DFT results

We ran optB86b-vdW on a bilayer of α-In2Se3-type In2Te3 (fourfold side down) on α-In2Se3-type In2Te3 (fourfold side up) in AcBbA AcCbA stacking (sites lettered from the bottom, anions in capitals) (remark: not checked against measurements; a layer's own planes begin to slip between the stable stackings; sensitive to the choice of valence shells) and found that its energy relative to AcBbA BaAcB stacking is 110.62 meV per unit cell.